SevenNet-l3i5 (machine-learned potential) gives ScTeSe$_{4}$ (C2/m, monoclinic) (remark: doubtful: it includes the strain energy of another functional's geometry) a formation energy from the elements of -0.6 eV per atom.

DFT-PBEsol gives a (110)-oriented film of RhPtPd$_{2}$Ga$_{2}$ (roughly 7 angstroms thick, using the ordered phase's crystallographic axes, outermost gallium atoms replaced by indium) an average DOS within approximately ±0.2 eV of the Fermi level of 0.663 states/eV per atom.

DFT-r2SCAN predicts that a (10$\bar{1}$0)-oriented LaScNi$_{2}$Ga$_{2}$ surface (P$\bar{3}$m1, trigonal) (11.0 Å thick layer) has a surface energy of 1.7 J/m².

DFT-HSE06 gives a neutral Bi vacancy in NaMnBi (P4/nmm) (24-atom cell) (remark: doubtful: the moment doesn't fit the electron count, so bands are partly filled on this k-mesh) a calculated ε(lowest unoccupied) − ε(highest occupied) of 0.000 eV, a total spin moment per cell of 0.500 Bohr magnetons and a maximum spin magnetic moment on a single atom of 4.339 Bohr magnetons.